When tetrakis(dimethylamido)hafnium adsorbed on a full inhibitor layer of pinacolborane (bound by HBpin + H* → BC6H12O2* + H2; 3.3 per nm²), less one molecule per cell, on amorphous HfO2 with 6.7 OH per nm² (1.19 nm² cell) is calculated with HSE06-D3(BJ)//r2SCAN+rVV10 (remark: not checked against measurements; one patch of a glass that a learned potential made), the non-dissociative adsorption energy (negative if bound) is -0.98 eV.

We ran rev-vdW-DF2//r2SCAN+rVV10 on Mo(CO)6 adsorbed on a full inhibitor layer of 1-octanethiol (bound by OctSH → C8H17S* + ½ H2; 6.1 per nm²) on bare tungsten(110) (slab cell with a surface area of 1.48 nm²) (remark: not checked against measurements) and found that its non-dissociative adsorption energy (negative if bound) is -0.25 eV.

We ran HSE06-D3(BJ)//r2SCAN+rVV10 on bis(ethylcyclopentadienyl)ruthenium adsorbed on a full inhibitor layer of (dimethylamino)trimethylsilane (bound by SiMe3(NMe2) → SiC3H9* + C2H6N*; 0.7 per nm²) on dehydrated surface of amorphous SiO2 bearing strained, exposed Si centers and 1.4 free OH groups per square nanometer (slab cell with a surface area of 1.45 nm²) (remark: not checked against measurements; one patch of a glass that a learned potential made; the slab has a lower form) and found that its non-dissociative adsorption energy (negative if bound) is -1.16 eV.

We ran optB88-vdW//r2SCAN+rVV10 on Mo(CO)6 adsorbed on a full inhibitor layer of 1,2,4-triazole (bound by triazole → C2H2N3* + ½ H2; 5.6 per nm²) on bare TiN(100) (1.78 nm² cell) (remark: not checked against measurements) and found that its non-dissociative adsorption energy (negative if bound) is -0.74 eV.

We ran optB88-vdW//r2SCAN+rVV10 on tricarbonyl(trimethylenemethane)ruthenium adsorbed on a full inhibitor layer of aniline (bound by aniline → C6H6N* + ½ H2; 3.9 per nm²), less one molecule per cell, on bare Cu(100) (1.01 nm² cell) (remark: not checked against measurements) and found that its non-dissociative adsorption energy (negative if bound) is -0.83 eV.

We ran HSE06-D3(BJ)//r2SCAN+rVV10 on H2 adsorbed on Cu2O(100) with 5.6 bridging OH per nm² (a model of copper's native oxide), carrying the product of O-H* + Ru(dmpd)2 → O-Ru(dmpd)* + Hdmpd (slab cell with a surface area of 1.43 nm²) (remark: not checked against measurements; a bond of the adsorbed molecule is much longer than in the gas; the precursor's own reaction is doubtful; the reference surface relaxed to a lower form) and found that its non-dissociative adsorption energy (negative if bound) is -0.10 eV.

When bis(cyclopentadienyl)dimethylhafnium adsorbed on a full inhibitor layer of (dimethylamino)trimethylsilane (bound by SiMe3(NMe2) → SiC5H14N* + ½ H2; 1.9 per nm²) on bare ruthenium(0001) (slab cell with a surface area of 1.57 nm²) is calculated with r2SCAN+rVV10 (remark: not checked against measurements), the non-dissociative adsorption energy (negative if bound) is -0.63 eV.

We ran rev-vdW-DF2//r2SCAN+rVV10 on MoO2Cl2 adsorbed on a full inhibitor layer of octylphosphonic acid (bound by OctPO3H2 → OctPO3H2*; 4.5 per nm²) on a-Al2O3 with an OH site density of 7.2 sites/nm² (slab cell with a surface area of 1.11 nm²) (remark: not checked against measurements; one patch of a glass that a learned potential made; the reference layer relaxed to a lower form; the slab has a lower form) and found that its non-dissociative adsorption energy (negative if bound) is -0.34 eV.

When bis(cyclopentadienyl)dimethylhafnium adsorbed on OH-terminated disordered RuO2 layer on Ru(0001) at 3.8 OH/nm², modelling native ruthenium oxide (slab cell with a surface area of 1.57 nm²) is calculated with optB88-vdW//r2SCAN+rVV10 (remark: not checked against measurements; a lower, reacted state exists; its electronic state is in doubt; one patch of a glass that a learned potential made), the non-dissociative adsorption energy (negative if bound) is -1.61 eV.

When H2 adsorbed on amorphous TiO2 with 4.1 OH per nm², carrying the product of O-H* + RuCp2 → O-Ru(C5H5)* + CpH (1.46 nm² cell) is calculated with r2SCAN+rVV10 (remark: not checked against measurements; includes a rearrangement of the surface; one patch of a glass that a learned potential made), the non-dissociative adsorption energy (negative if bound) is -0.39 eV.

When Si(NCO)4 adsorbed on a full inhibitor layer of aniline (bound by aniline → C6H6N* + ½ H2; 2.6 per nm²) on bare molybdenum(110) (slab cell with a surface area of 1.54 nm²) is calculated with optB88-vdW//r2SCAN+rVV10 (remark: not checked against measurements), the non-dissociative adsorption energy (negative if bound) is -0.86 eV.